Computed values

compound, case, theory, remark, result
"interstitial Cs impurity in hydrogenated silicon carbonitride dielectric (amorphous SiCN:H, [H] = 39 at.%)", "charge +1 e, most stable site in each amorphous cell, cell-averaged", r2SCAN meta-GGA, the glass is a bond-switching model, net Bader charge of Cs 0.88 e; N↑ − N↓ 0 μB
lone cesium adatom on suspended monolayer 1H-WSe2 with a tungsten monovacancy, adatom binding site reached from the lower side, r2SCAN+rVV10, -, net Bader charge of Cs 0.88 e; Hirshfeld-partitioned spin magnetization on Cs 0.00 μB; N↑ − N↓ 1 μB; shortest Cs-Se distance 3.45 Å
amorphous SiO2 with one added Cs atom, "q = +1, mean over supercells", r2SCAN meta-GGA, a learned potential made the glass, Bader charge of Cs at the migration saddle point 0.90 e; total magnetic moment at the transition state of migration 0 μB; dNN(Cs) at the migration transition state 2.73 Å; deformation energy of the glass at the diffusion transition state 0.97 eV
one Cs atom on free-standing monolayer h-BN with a single B vacancy, where it lands, r2SCAN+rVV10, -, net Bader charge of Cs 0.88 e; Hirshfeld-partitioned spin magnetization on Cs 0.00 μB; N↑ − N↓ 2 μB; shortest Cs-N distance 2.96 Å